MGGAC gives the MgZr2(10-11) surface (space group C2/m) (5.5 Å film) a calculated band gap of 0.00 eV.
LDA predicts that a neutral Pd vacancy in ScTiPd2 (space group P4/mmm) (32-atom cell) has a density of states N(E) averaged over approximately EF ± 0.4 eV of 1.196 states/eV per atom.
r2SCAN+SOC gives the Ag2In(001) surface (space group Cmcm) (9.6 Å film) a density of states N(E) averaged over approximately EF ± 0.2 eV of 0.340 states/eV per atom.
LDA predicts that Al substituting for Co in NpCo2Si2 (space group I4/mmm) (25% Al) (remark: not the ground state) has a density of states N(E) averaged over approximately EF ± 0.4 eV of 1.699 states/eV per atom, a spin polarisation of the electronic states near the Fermi level of 60.40 %, a total magnetization of the cell of 6.53 μB and a maximum local spin moment of 3.209 μB.